DFT results

rhombohedral FOY (space group R-3m, rhombohedral), Mo$_{\mathrm{Y}}$ defect | r2SCAN meta-GGA (remark: the spin is unsure) | μ_Mo in the PAW sphere at defect charge state q = -3 1.72 Bohr magnetons
LiNbO3-type LiO$_{3}$Ta, Mo$_{\mathrm{Li}}$ defect | r2SCAN meta-GGA (remark: the spin is unsure) | μ_Mo in the PAW sphere at defect charge state q = +4 0.83 Bohr magnetons | μ_Mo in the PAW sphere at defect charge state q = +3 1.64 Bohr magnetons | μ_Mo in the PAW sphere at defect charge state q = +2 2.40 Bohr magnetons | μ_Mo in the PAW sphere at defect charge state q = +1 1.75 Bohr magnetons
YAG (Al$_{5}$O$_{12}$Y$_{3}$) (space group Ia-3d, cubic), Mo$_{\mathrm{Y}}$ defect | r2SCAN meta-GGA (remark: the spin is unsure) | μ_Mo in the PAW sphere at defect charge state q = +1 1.76 Bohr magnetons | μ_Mo in the PAW sphere at defect charge state q = 0 2.61 Bohr magnetons
monoclinic HfO2 (space group P21/c), Mo on Hf's site | r2SCAN meta-GGA (remark: the spin is unsure) | μ_Mo in the PAW sphere at defect charge state q = 0 1.68 Bohr magnetons | μ_Mo in the PAW sphere at defect charge state q = -1 2.52 Bohr magnetons
monoclinic O$_{2}$Zr, Mo$_{\mathrm{i}}$ defect | r2SCAN meta-GGA (remark: the spin is unsure; a lower state may be missing) | μ_Mo in the PAW sphere at defect charge state q = +3 0.70 Bohr magnetons | μ_Mo in the PAW sphere at defect charge state q = +1 0.81 Bohr magnetons
InAl7N8 (space group Cm), interstitial Mo, an ordered alloy | r2SCAN meta-GGA (remark: the spin is unsure; a lower state may be missing) | μ_Mo in the PAW sphere at defect charge state q = +1 0.74 Bohr magnetons